First-principles data

With r2SCAN, we obtain for the Hf–N complex (Hf_{Y}–N_{O}) in cubic yttrium(III) oxide in Ia-3, cubic (Y site (6 × O, 2.25–2.33 Å), q = 0) a Bader charge of Y (one atom 4.0 Å from the defect's centre) of 2.21 e.